Within r2SCAN+rVV10, the clean GaAs(110) surface after uptake of 11.8 H atoms/nm² (A = 1.35 nm² per surface cell) (remark: a rebuilt layer, which a real surface needn't reach; from a provisional projection) is found to have a mean H-Ga ICOHP (added H bonded to 1 Ga) of -5.85 eV and a mean H-Ga bond order ICOBI (added H bonded to 1 Ga) of 0.92.
the gas-phase ligand exchange RhCl3 + SiH2I2 → RhCl2I + SiH2ClI was studied in ωB97X-D3(BJ), where its Rh-I distance (new bond in the first product) equals 2.46 Å, its Rh-I Mayer bond order (new bond in the first product) equals 1.20, its Hirshfeld charge on the Rh in the first product equals 0.39 e, its Si-Cl distance (new bond in the second product) equals 2.04 Å, its Si-Cl Mayer bond order (new bond in the second product) equals 1.18 and its Hirshfeld charge on the Si in the second product equals 0.30 e.